Calculated properties

## interstitial O near the interface of amorphous SiO2 on monolayer MoS2, 7.8 Å into the amorphous SiO2 from interface 2, bonded to 1 O + 1 Si at charge 0, bonded to 2 Si at charge -2
r²SCAN+rVV10 results
remark: one site in one model; shallow levels aren't counted
stable charge with the Fermi level at the VBM of monolayer MoS2: 0.00 e
stable charge with the Fermi level at the CBM of monolayer MoS2: -2 e